LiAgF4 (P21/c), +4.5% uniaxial strain along [100], other dimensions held
functional: PBEsol
E(ε) − E(0): 5.394 meV/atom
tension-positive uniaxial stress: 2.654 GPa